First-principles data

Within DFT (PBEsol), monoclinic SiO₂ (space group C2) (remark: doubtful) is found to have a directionally averaged hole effective mass (harmonic mean) of 4.647 mₑ.

alpha-Si3N4 (space group P31c) (-3% biaxial strain in the (0001) plane, other dimensions held) was studied in DFT (PBEsol), where its directionally averaged hole effective mass (harmonic mean) equals 1.488 mₑ and its mean in-plane stress (negative in compression) equals -17.89 GPa.

Within GLLB-SC, monoclinic GeSiN₂O (space group Cm) (remark: doubtful) is found to have a directionally averaged hole effective mass (harmonic mean) of 3.221 mₑ.

Within mBJ, monoclinic K₂Sn₂Se₅ (space group C2/c) is found to have a directionally averaged hole effective mass (harmonic mean) of 1.007 mₑ.

trigonal WSeS (space group P3̄m1) was studied in vdW-DF-C09, where its directionally averaged hole effective mass (harmonic mean) equals 0.688 mₑ.

Within DFT (PBE), Pb4Sn2S4TeSe (space group Amm2) is found to have a directionally averaged hole effective mass (harmonic mean) of 0.609 mₑ.

Within DFT (r2SCAN), trigonal Tl₂BiAsSnS₆ (space group P3) is found to have a directionally averaged hole effective mass (harmonic mean) of 1.095 mₑ.

Within DFT (PBEsol), rhombohedral Cs₃LuCl₃Br₃ (space group R3m) (remark: doubtful) is found to have a directionally averaged hole effective mass (harmonic mean) of 2.362 mₑ.